DFT results

At the PBEsol level, the (010) surface of CaLa2ZrO6 (P2_1/c, No. 14) (slab thickness = 12.0 Å) shows a surface energy of 1.01 J/m2.
According to PBEsol, a (110)-oriented film of TiV2 (with a thickness of about 9 Å) has a density of states within about 0.2 eV of the Fermi level of 1.584 states/eV per atom.
According to PBEsol+DMFT, a (001) film of MnAl2Ge (about 8 Å thick (on the ordered crystal's own axes)) has a largest lasting moment of a d shell in the paramagnet of 0.739 μB, a largest instantaneous moment of a d shell of 2.040 μB and a mass enhancement of the quasiparticles of 1.960.
According to SevenNet-0 (machine-learned potential), Cs2IrFCl5 (I4mm, No. 107) has a volume of 31.4 Å³/atom.
According to PBEsol, the (11-20) surface of IrRhNi2Al4 (R-3m, No. 166) (slab thickness = 8.3 Å) has a density of states within about 0.2 eV of the Fermi level of 0.413 states/eV per atom.
According to r²SCAN+SOC, the (110) surface of YHf4Ru5 (P4/mmm, No. 123) (slab thickness = 9.1 Å) has a work function of 4.23 eV.
At the PBEsol level, the (110) surface of Ag2Cr2SnS6 (C2/m) (10.3 Å film) shows a largest spin moment on one atom of 2.776 μB.
At the PBEsol level, a neutral Sc interstitial in ScMnAsO (P4/nmm) (32-atom cell) (remark: doubtful) shows a net spin moment of the cell of 10.6 μB.
According to r²SCAN+SOC, a neutral V_La center (site 1 of 2) in La3Cu4Zn7 (C2/m, No. 12) (28-atom supercell, elemental reference states) (remark: doubtful: it includes the strain energy of another functional's geometry) has a formation energy of 2.74 eV.
According to HSE12s, the (110) surface of Pt5Cu (C2/m, No. 12) (slab thickness = 10.7 Å) (remark: doubtful: it includes the strain energy of another functional's geometry) has a surface energy of 1.86 J/m2.
According to PBEsol, In7GaGeP7 (P1, No. 1) (widely separated impurity pair) has an interaction energy of the pair (negative for attraction) of 0.026 eV.
At the HSE06+D3(BJ) level, a neutral V_I center in ZrI3 (P-31m, No. 162) (simulation box of 24 atoms) (remark: doubtful: a missing or small moment may come from starting with too little spin, or none) shows a theoretical gap between filled and empty levels of 0.000 eV.